Calculated properties

compound & space group & system & functional & remark & result \\
\hline
ordered TiGe1.5Si0.5 & Pmma & - & DFT (r2SCAN) & - & compliances at 0 K (S11) 4.47 1/TPa; compliances at 0 K (S22) 5.00 1/TPa; compliances at 0 K (S33) 7.07 1/TPa; compliances at 0 K (S12) -1.19 1/TPa; compliances at 0 K (S13) -1.35 1/TPa; compliances at 0 K (S23) -1.34 1/TPa \\
Ba6Mg7H26 & Immm & - & DFT (r2SCAN) & - & static dielectric constant 13.8 \\
Pb2AuI7 & P-1 & - & r2SCAN + SOC & The undoped crystal's own electrons and holes change the coefficient by 10 μV/K or more up to 10¹⁸ per cm³ at 600 K and up to 10¹⁹ at 900 K, and the second set's often at heavier doping and lower temperature too. Those values, of which some even have their sign reversed, hang on the gap, and on giving electrons and holes the same relaxation time. r2SCAN usually makes a gap too narrow. HSE06 gives these bands a gap of 1.29 eV & undoped Seebeck coefficient with scattering by density of states (600 K) -493 μV/K; undoped Seebeck coefficient with scattering by density of states (900 K) -395 μV/K \\
rhombohedral barium titanium oxide & R3m & Ti 2p3/2 core electrons & hybrid DFT (HSE06) & - & binding energy from the valence band top 455.28 eV \\
Bi2ZnFeO6 & R3 & - & r2SCAN+U & - & rms displacement at 298 K (O, c) 0.097 Å; rms displacement at 298 K (O, perpendicular to c) 0.091 Å \\
RbTlMgF4 & I4mm & - & DFT (r2SCAN) & - & mean on site force constant (Rb) 46 N/m; mean on site force constant (Tl) 41 N/m; mean on site force constant (Mg) 186 N/m; mean on site force constant (F) 78 N/m \\
chalcopyrite Ga2AsP & I-42d & - & DFT (r2SCAN) & - & mean phonon frequency (Ga) 178 cm-1; mean phonon frequency (As) 191 cm-1; mean phonon frequency (P) 316 cm-1 \\
Hf2SeS3 & P-3m1 & holes & r2SCAN + SOC & The undoped crystal's own electrons and holes change the coefficient by 10 μV/K or more up to 10¹⁸ per cm³ at 900 K, and the second set's often at heavier doping and lower temperature too. Those values hang on the gap, and on giving electrons and holes the same relaxation time. r2SCAN usually makes a gap too narrow. HSE06 gives these bands a gap of 1.44 eV & Seebeck coefficient at 300 K (doping 1e+18 per cm³) 575 μV/K; Seebeck coefficient at 300 K (doping 1e+19 per cm³) 377 μV/K; Seebeck coefficient at 300 K (doping 1e+20 per cm³) 187 μV/K; Seebeck coefficient at 300 K (doping 1e+21 per cm³) 46 μV/K \\
YHg3 & P63/mmc & - & DFT (r2SCAN) & - & superconducting temperature at other mu star (0.10) 1.6 K; superconducting temperature at other mu star (0.16) 0.67 K \\
fluorite-type strontium dichloride & - & mobile holes (h⁺) & r2SCAN + SOC & - & Seebeck coefficient at 900 K (doping 1e+18 per cm³) 823 μV/K; Seebeck coefficient at 900 K (doping 1e+19 per cm³) 625 μV/K; Seebeck coefficient at 900 K (doping 1e+20 per cm³) 427 μV/K; Seebeck coefficient at 900 K (doping 1e+21 per cm³) 237 μV/K \\
pyrite-type SiP2 & Pa-3 & electrons & r2SCAN + SOC & The undoped crystal's own electrons and holes change the coefficient by 10 μV/K or more up to 10²¹ per cm³ at 300 K, up to 10²¹ at 600 K and up to 10²¹ at 900 K, and the second set's often at heavier doping and lower temperature too. Those values, of which some even have their sign reversed, hang on the overlap, and on giving electrons and holes the same relaxation time. r2SCAN can close a real gap. HSE06 gives these bands no gap & highest power factor over relaxation time (600 K) 0.22 ×10¹⁰ W/(m K² s); highest power factor over relaxation time (900 K) 1.4 ×10¹⁰ W/(m K² s) \\
Ti2Ir3In2 & R-3m & - & DFT (r2SCAN) & - & superconducting temperature at other mu star (0.10) 0.00 K; superconducting temperature at other mu star (0.16) 0.00 K \\